{"formula": "Nb2CuZn5", "sg": "P4/mmm", "xc": "r2SCAN", "mass density [g cm⁻³]": 8.16, "decomposition energy (negative if stable) [meV atom⁻¹]": 91, "E_coh [eV per atom]": 3.13, "total density of states (TDOS) at E_F [per eV per atom]": 0.53}
{"formula": "Tc3N", "sg": "P-6m2", "xc": "r2SCAN", "mass density [g cm⁻³]": 10.72, "decomposition energy (negative if stable) [meV atom⁻¹]": -42, "E_coh [eV per atom]": 6.09, "total density of states (TDOS) at E_F [per eV per atom]": 0.50}
{"formula": "Y2ScS3", "sg": "P63/mmc", "xc": "r2SCAN", "mass density [g cm⁻³]": 4.39, "decomposition energy (negative if stable) [meV atom⁻¹]": 42, "E_coh [eV per atom]": 5.70, "total density of states (TDOS) at E_F [per eV per atom]": 0.52}
{"formula": "Cs6K4Pd3Pt2C10", "sg": "Cm", "xc": "r2SCAN", "mass density [g cm⁻³]": 4.34, "decomposition energy (negative if stable) [meV atom⁻¹]": 14, "E_coh [eV per atom]": 4.38}
{"formula": "Cu2SCl", "sg": "P-3m1", "xc": "r2SCAN", "mass density [g cm⁻³]": 4.33, "decomposition energy (negative if stable) [meV atom⁻¹]": -9, "E_coh [eV per atom]": 3.48, "total density of states (TDOS) at E_F [per eV per atom]": 0.66}
{"formula": "RuAl3", "sg": "I4/mmm", "xc": "r2SCAN", "mass density [g cm⁻³]": 5.33, "decomposition energy (negative if stable) [meV atom⁻¹]": 161, "E_coh [eV per atom]": 4.71, "total density of states (TDOS) at E_F [per eV per atom]": 0.38}
{"formula": "NaAu3Hf2O6", "sg": "C2/m", "xc": "r2SCAN", "mass density [g cm⁻³]": 10.10, "decomposition energy (negative if stable) [meV atom⁻¹]": 81, "E_coh [eV per atom]": 5.55}
{"formula": "LuBiO3", "sg": "R3c", "xc": "r2SCAN", "mass density [g cm⁻³]": 9.41, "decomposition energy (negative if stable) [meV atom⁻¹]": 42, "E_coh [eV per atom]": 5.56}
{"formula": "ReIr2", "sg": "P63/mmc", "xc": "r2SCAN+rVV10", "mass density [g cm⁻³]": 22.15, "decomposition energy (negative if stable) [meV atom⁻¹]": 86, "E_coh [eV per atom]": 7.90, "total density of states (TDOS) at E_F [per eV per atom]": 0.78}
{"formula": "Li2I3", "sg": "C2/m", "xc": "r2SCAN+D4", "mass density [g cm⁻³]": 4.30, "decomposition energy (negative if stable) [meV atom⁻¹]": 29}
{"formula": "filled skutterudite ThRu4P12", "case": "no spin", "xc": "r2SCAN", "mass density [g cm⁻³]": 6.37, "E_coh [eV per atom]": 5.00}
{"formula": "B2AsP", "sg": "I-42d", "xc": "r2SCAN", "mass density [g cm⁻³]": 4.19, "decomposition energy (negative if stable) [meV atom⁻¹]": 17, "E_coh [eV per atom]": 4.95}
{"formula": "Sc2SnSe4", "sg": "Cmcm", "xc": "r2SCAN+rVV10", "mass density [g cm⁻³]": 5.17, "decomposition energy (negative if stable) [meV atom⁻¹]": 37, "E_coh [eV per atom]": 4.75}
{"formula": "LiTlMg4Zn2O8", "sg": "I4/mmm", "xc": "r2SCAN", "mass density [g cm⁻³]": 5.90, "decomposition energy (negative if stable) [meV atom⁻¹]": 89, "E_coh [eV per atom]": 4.38}
{"formula": "CaTiCl6", "sg": "R-3", "xc": "r2SCAN+U+rVV10", "mass density [g cm⁻³]": 2.54, "decomposition energy (negative if stable) [meV atom⁻¹]": 39}
{"formula": "Sr6La3Ga2GeV6O27", "sg": "P-31m", "xc": "r2SCAN", "mass density [g cm⁻³]": 6.08, "decomposition energy (negative if stable) [meV atom⁻¹]": 48, "E_coh [eV per atom]": 6.01, "total density of states (TDOS) at E_F [per eV per atom]": 0.23}
{"formula": "MgGe2B12", "sg": "Imma", "xc": "r2SCAN+rVV10", "mass density [g cm⁻³]": 3.47, "decomposition energy (negative if stable) [meV atom⁻¹]": 83, "E_coh [eV per atom]": 5.72}
{"formula": "LaNdO2Te", "sg": "I4mm", "xc": "HSE06", "mass density [g cm⁻³]": 6.76, "decomposition energy (negative if stable) [meV atom⁻¹]": 1}
{"formula": "Sr4HgSi", "sg": "P21/m", "xc": "r2SCAN", "mass density [g cm⁻³]": 4.49, "decomposition energy (negative if stable) [meV atom⁻¹]": 27, "E_coh [eV per atom]": 2.46, "total density of states (TDOS) at E_F [per eV per atom]": 0.47}
{"formula": "LiIn3AlGeSb3", "sg": "P1", "xc": "r2SCAN", "mass density [g cm⁻³]": 5.15, "decomposition energy (negative if stable) [meV atom⁻¹]": 28, "E_coh [eV per atom]": 2.91}
{"formula": "Ti4TaB4N3", "sg": "P-3m1", "xc": "PBEsol", "mass density [g cm⁻³]": 7.02, "decomposition energy (negative if stable) [meV atom⁻¹]": 43, "total density of states (TDOS) at E_F [per eV per atom]": 0.31}
{"formula": "LaB6", "sg": "Pm-3m", "measured": "density 4.71 g/cm³ (zone-refined, B:La = 5.75, 60 ppm C), cohesive energy 6.249 eV per atom (atomisation enthalpy at 298 K, laser-induced fluorescence)", "xc": "r2SCAN", "mass density [g cm⁻³]": 4.72, "decomposition energy (negative if stable) [meV atom⁻¹]": -183, "E_coh [eV per atom]": 6.50, "total density of states (TDOS) at E_F [per eV per atom]": 0.11}
{"formula": "Na2ZnI4", "sg": "Pnma", "xc": "r2SCAN+rVV10", "mass density [g cm⁻³]": 4.06, "decomposition energy (negative if stable) [meV atom⁻¹]": 8, "E_coh [eV per atom]": 2.52}
{"formula": "PtSb2Te5", "sg": "P-3m1", "xc": "r2SCAN+rVV10", "mass density [g cm⁻³]": 7.45, "decomposition energy (negative if stable) [meV atom⁻¹]": 27, "E_coh [eV per atom]": 3.24, "total density of states (TDOS) at E_F [per eV per atom]": 0.08}
{"formula": "defect chalcopyrite CdAl2S4", "sg": "I-4", "measured": "density 3.06 g/cm³ (thiogallate)", "xc": "r2SCAN+rVV10", "mass density [g cm⁻³]": 3.14, "decomposition energy (negative if stable) [meV atom⁻¹]": -30, "E_coh [eV per atom]": 4.17}
{"formula": "Y5Sn2Se5", "sg": "I4/mmm", "xc": "r2SCAN", "mass density [g cm⁻³]": 5.93, "decomposition energy (negative if stable) [meV atom⁻¹]": 32, "E_coh [eV per atom]": 5.06, "total density of states (TDOS) at E_F [per eV per atom]": 0.27}
{"formula": "LiSrCuSiS4", "sg": "Pc", "xc": "r2SCAN", "mass density [g cm⁻³]": 3.11, "decomposition energy (negative if stable) [meV atom⁻¹]": 36, "E_coh [eV per atom]": 4.24}
{"formula": "FeIrSb5Te", "sg": "C2/m", "xc": "PBEsol", "mass density [g cm⁻³]": 8.52, "decomposition energy (negative if stable) [meV atom⁻¹]": 7, "total density of states (TDOS) at E_F [per eV per atom]": 0.00}
{"formula": "LiCaN4", "sg": "P4/mmm", "xc": "r2SCAN", "mass density [g cm⁻³]": 2.45, "decomposition energy (negative if stable) [meV atom⁻¹]": -1, "E_coh [eV per atom]": 4.27, "total density of states (TDOS) at E_F [per eV per atom]": 0.37}
{"formula": "TiTaRe2", "sg": "P4/mmm", "xc": "r2SCAN", "mass density [g cm⁻³]": 15.99, "decomposition energy (negative if stable) [meV atom⁻¹]": 9, "E_coh [eV per atom]": 7.43, "total density of states (TDOS) at E_F [per eV per atom]": 0.45}
{"formula": "Mg2CoH6", "sg": "P42/mnm", "xc": "r2SCAN", "mass density [g cm⁻³]": 2.49, "decomposition energy (negative if stable) [meV atom⁻¹]": 162, "E_coh [eV per atom]": 2.57, "total density of states (TDOS) at E_F [per eV per atom]": 0.15}
{"formula": "RbTlGa2Te3", "sg": "C2/m", "xc": "r2SCAN+rVV10", "mass density [g cm⁻³]": 5.48, "E_coh [eV per atom]": 3.00}